Crystal	Symmetry	System	Functional	Remark	Surface energy referenced to the bulk and molecular H₂ [J/m²]
3C-SiC(110) slab	F4̄3m	13.9 Å thick hydrogen-passivated film	PET-MAD-S 1.6+D3(BJ) (machine-learned potential)	-	0.271
ordered Si₀.₅Ge₀.₅(101̄0) slab	P6₃mc	10.2 Å thick hydrogen-passivated film	SevenNet-0 (machine-learned potential)	-	0.045
lonsdaleite Ge(112̄0) slab	-	12.2 Å thick hydrogen-passivated film	DFT (PBE)	-	0.320
ordered Sn₀.₂₅Si₀.₇₅(112̄0) slab	P3m1	10.0 Å thick hydrogen-passivated film	DFT (PBEsol)	-	0.118
Si2GeSn	R3m	(11-20) surface, 4.1 Å film, hydrogen-capped	MACE-MPA-0 (machine-learned potential)	-	0.118
BC8 Si(110) slab	-	7.1 Å thick hydrogen-passivated film	MACE-MPA-0 (machine-learned potential)	-	-0.045
α-Sn	Fd-3m	(001) surface, 10.0 Å film, hydrogen-capped	PET-OMAD-S (machine-learned potential)	-	0.644
ordered Si₀.₅Sn₀.₅(100) slab	Imm2	8.4 Å thick hydrogen-passivated film	PET-OMat-S (machine-learned potential)	-	0.123
ordered Sn₀.₅Ge₀.₂₅Si₀.₂₅(112̄0) slab	R3m	6.5 Å thick hydrogen-passivated film	DFT (PBE)	-	0.338
Sn₂SiGe₃(100) slab	Imm2	6.3 Å thick hydrogen-passivated film	DFT (PBE)	doubtful: it includes the strain energy of another functional's geometry	0.326
SnSiGe2	P3m1	(11-20) surface, 8.2 Å film, hydrogen-capped	DFT (PBEsol)	-	0.250
C(111) slab	Fd3̄m	10.3 Å thick hydrogen-passivated film	PET-OMat-S (machine-learned potential)	-	-1.006
SnSi₂Ge₃(100) slab	I4̄m2	8.1 Å thick hydrogen-passivated film	DFT (PBE)	doubtful: it includes the strain energy of another functional's geometry	0.272
SnGe5	C2/m	(110) surface, 7.9 Å film, hydrogen-capped	SevenNet-0 (machine-learned potential)	-	0.148
SnSi2	I41/amd	(101) surface, 4.0 Å film, hydrogen-capped	r2SCAN meta-GGA	-	0.209
wurtzite SnC	P63mc	(10-10) surface, 15.4 Å film, hydrogen-capped	PBE+D3	doubtful: it includes the strain energy of another functional's geometry	-0.017
Ge₂Si(100) slab	Pmn2₁	5.9 Å thick hydrogen-passivated film	rev-vdW-DF2	doubtful: it includes the strain energy of another functional's geometry	0.389
ordered Sn₀.₅Ge₀.₅(0001) slab	R3̄m	14.1 Å thick hydrogen-passivated film	PET-MAD-S 1.6 (machine-learned potential)	-	0.520
SnGe4Si	P3m1	(11-20) surface, 6.2 Å film, hydrogen-capped	r2SCAN+D3(BJ)-ATM	-	0.326